Calculated properties

[r2SCAN molecular dynamics] initially bare monoclinic HfO2(-111), then modified (added HF: 3.1 per nm²), recoil ejection of HfF from the surface, kick along the outward normal to the group HfF as a whole, which has 5 Hf-O bonds to the surface and whose Hf lies 2.23 Å below the highest atom, 1.31 nm² cell at 0 K (remark: not checked against measurements): estimated kinetic energy of outward center-of-mass motion of escaped HfFO2 for a recoil of 26.89 eV = 0.88 eV, estimated kinetic energy of outward center-of-mass motion of escaped HfFO2 for a recoil of 28.37 eV = 2.12 eV